* YCrS₃ (space group No. 62): r2SCAN, over all directions electron band mass 0.99 mₑ
* Al2GeTe (space group I-42d): G0W0 from r2SCAN calculated smallest vertical QP gap minus fundamental QP gap (G₀W₀ without e–h interaction) 0.00 eV